Simulation summary

At the r2SCAN meta-GGA level, C15 HfZn2 shows an electronic DOS in a window of about ±0.2 eV centered on the Fermi energy of 1.081 states/eV per atom.
According to DFT-LDA, TiMoN2 (P-6m2) has an electronic DOS in a window of about ±0.2 eV centered on the Fermi energy of 0.363 states/eV per atom and an average vF of 2.125 10⁵ m/s.
According to DFT (PBEsol), InNb2AsS4 (P-3m1) (remark: doubtful) has an electronic DOS in a window of about ±0.2 eV centered on the Fermi energy of 0.381 states/eV per atom.
According to DFT (PBE), CdCu3O4 (Pm) has an electronic DOS in a window of about ±0.2 eV centered on the Fermi energy of 0.812 states/eV per atom.
According to DFT-LDA, MoP2 (C2/m) (uniaxial strain ∥ [010]: -1%) has an electronic DOS in a window of about ±0.2 eV centered on the Fermi energy of 0.210 states/eV per atom, an elastic strain energy of 1.427 meV per atom and a uniaxial stress σ (positive in tension) of -3.252 GPa.
According to DFT (PBEsol), LiFeAs (P4/nmm) (fixed LiFeP cell) has an electronic DOS in a window of about ±0.2 eV centered on the Fermi energy of 0.627 states/eV per atom, a spin polarization near the Fermi level of -27.43 % and a max. atomic spin moment ms of 0.256 μB.
According to r2SCAN meta-GGA, a 2D slab of HfZrSn2Te8 (biaxial in-plane strain ε = -0.75%) has an electronic DOS in a window of about ±0.2 eV centered on the Fermi energy of 0.286 states/eV per atom, an elastic strain energy of 1.150 meV per atom and an average in-plane stress (tensile positive) of -0.451 N/m.
At the AM05 level, LaNi2P2 (I4/mmm) shows an electronic DOS in a window of about ±0.2 eV centered on the Fermi energy of 0.381 states/eV per atom.